Calculated properties

HfSr gate electrode on a-Al2O3 by DFT-r2SCAN (remark: a learned potential made the glass; this method failed a lab check: effective work function on HfO₂) -> Φ_m,eff 3.271 eV
Cu3Bi on amorphous ZrO2 by DFT-r2SCAN (remark: a learned potential made the glass; this method failed a lab check: effective work function on HfO₂) -> Φ_m,eff 4.230 eV
MoTa gate electrode on a-HfSiO4 by DFT-r2SCAN (remark: a learned potential made the glass; this method failed a lab check: effective work function on HfO₂) -> Φ_m,eff 4.239 eV
crystalline titanium gate electrode on a-ZrO2, with 7 O/nm² at the interface by DFT-r2SCAN (remark: a learned potential made the glass; this method failed its lab check) -> Φ_m,eff 3.650 eV